| compound | case | functional | remark | adsorption energy (negative values indicate binding) [eV] |
|---|---|---|---|---|
| RuF3 adsorbed on Al-terminated RuAl(100) precovered with 5.6 CH3 per nm² | 1.07 nm² cell | r2SCAN+rVV10//rev-vdW-DF2 | the same calculation in rev-vdW-DF2 missed its lab check on clean surfaces; the layer rearranges into a higher form than its reference, and a lower one may exist | -7.17 |